## TiMo2S8 (P-3m1)
r2SCAN+D3(BJ) results
mean atomic volume: 24 Å³/atom

## Cd2CoC10N4O8H14Cl4 (P-1)
DFT (r2SCAN) results
mean atomic volume: 12 Å³/atom

## rhombohedral As$_{2}$STe$_{2}$ (No. 166)
TM results
harmonic average of the effective mass of holes over crystal directions: 0.321 mₑ

## rhombohedral TaNb$_{2}$WC$_{4}$ (No. 166), R-3m ordered phase, 20% dissimilar pairs
DFT (r2SCAN) results
crystallographic density D$_{x}$: 11.31 g cm⁻³
average nearest-neighbour interatomic distance: 2.210 Å
unit-cell parameter a: 3.144 Å
unit cell dimension c: 61.57 Å

## monoclinic Sc$_{2}$Cu$_{6}$Ge (No. 12), [100] axis strained uniaxially by +1.5%
AM05 results
mean density of states in a window of roughly ±0.2 eV centred on E$_{F}$: 0.547 states/eV per atom

## orthorhombic zirconium pentatelluride (ZrTe$_{5}$) (No. 63), (001)-plane biaxial strain: -2%
SCAN+rVV10 results
strain energy per atom: 4.820 meV/atom
half-trace of the in-plane stress tensor (compression negative): -1.220 GPa

## tetragonal AuAlSe$_{2}$ (No. 122)
mBEEF results
formation energy per atom: -0.5 eV per atom

## tetragonal Ni$_{5}$SnSb (No. 123)
SevenNet-0 (machine-learned potential) results
remark: without LO-TO splitting
ω$_{max}$(Γ): 232 cm^-1

## YbCoIn2 (Cmcm)
hybrid DFT (HSE06) results
remark: doubtful: it includes the strain energy of another functional's geometry
formation energy per atom: 0.0 eV per atom

## orthorhombic Ni$_{8}$Al$_{2}$P (No. 71)
DFT (PBEsol) results
mean density of states in a window of roughly ±0.4 eV centred on E$_{F}$: 0.728 states/eV per atom

## tetragonal MnNi$_{5}$Cu$_{2}$ (No. 139), external pressure of 4 GPa
DFT (r2SCAN) results
net magnetization: 0.8 μB per atom

## monoclinic Nb$_{2}$Mo$_{3}$Se$_{10}$ (No. 8), (001)-plane biaxial strain: -3.6%
r2SCAN+rVV10 results
mean atomic volume: 20 Å³/atom

## tetragonal V$_{5}$MoC$_{4}$ (No. 83)
DFT (r2SCAN) results
mean density of states in a window of roughly ±0.2 eV centred on E$_{F}$: 0.458 states/eV per atom

## B2 TaRu (No. 221), external pressure of 3 GPa
LAK results
mean density of states in a window of roughly ±0.2 eV centred on E$_{F}$: 1.508 states/eV per atom
mean magnitude of the group velocity on the Fermi surface: 3.418 10⁵ m/s

## rhombohedral Li$_{4}$CuCl$_{5}$ (No. 160)
MACE-MPA-0 (machine-learned potential) results
elastic modulus C$_{44}$: 7.68 GPa
ν (Hill average): 0.338
polycrystalline longitudinal sound velocity: 4.245 km/s
transverse wave speed c$_{T}$ in a polycrystalline solid: 2.098 km/s
elastic-constant Debye temperature T$_{D}$: 253.0 K

## monoclinic C$_{4}$Br$_{2}$F$_{6}$Te (No. 15)
rVV10 results
mean atomic volume: 18 Å³/atom

## trigonal TaNbS$_{4}$ (No. 164)
SCAN+rVV10 results
mean density of states in a window of roughly ±0.4 eV centred on E$_{F}$: 0.650 states/eV per atom

## rhombohedral Zr$_{3}$PO (No. 148)
DFT (PBEsol) results
mean atomic volume: 17 Å³/atom

## Cr2CdC (R3m), on the lattice of Cr2AlC
r2SCAN+rVV10 results
mean density of states in a window of roughly ±0.2 eV centred on E$_{F}$: 0.910 states/eV per atom
mean magnitude of the group velocity on the Fermi surface: 2.376 10⁵ m/s

## orthorhombic TiCuGa$_{2}$ (No. 63), fixed ScCuGa$_{2}$ cell
PET-MAD-S 1.6 (machine-learned potential) results
compression modulus: 89 GPa

## monoclinic TlNbO$_{4}$ (No. 13)
SevenNet-0 (machine-learned potential) results
VRH shear modulus G: 29.44 GPa
Young's modulus (Voigt–Reuss–Hill average): 81.67 GPa
ν (Hill average): 0.387
polycrystalline longitudinal sound velocity: 4.598 km/s
transverse wave speed c$_{T}$ in a polycrystalline solid: 1.973 km/s
elastic-constant Debye temperature T$_{D}$: 280.7 K

## Bi2O2ClBr, sheet
DFT (r2SCAN) results
remark: without LO-TO splitting
ω$_{max}$(Γ): 535 cm^-1

## tetragonal V$_{2}$PdAu (No. 123), fixed V$_{2}$PdCu cell
MS1 results
theoretical electronic band gap: 0.0 eV

## monoclinic C$_{2}$N$_{4}$O$_{4}$Te$_{3}$ (No. 15), uniaxially strained by +2.4% along [010], zero transverse strain
r2SCAN+D3(BJ) results
remark: doubtful: the cell isn't fully relaxed
strain energy per atom: 1.420 meV/atom
longitudinal stress in uniaxial tension (+) or compression (−): 0.997 GPa